DFT results

[hybrid DFT (HSE06)] corundum (Al2O3), aluminum-site rhenium, defect charge +1, spin magnetic moment 3 μ_B: d(Re–O) for the 3 closest O atoms = 1.97 Å, Re–O stretching force constant for the 3 nearest O neighbors = 15.9 eV/Å², distance from Re to each of its 4th through 6th closest O neighbors = 2.02 Å, k_stretch(Re–O) for the 4th–6th nearest O = 12.2 eV/Å²